sodium lutetium sulfide NaLuS2 (#166) by optB88-vdW => formation energy -1.99 eV/atom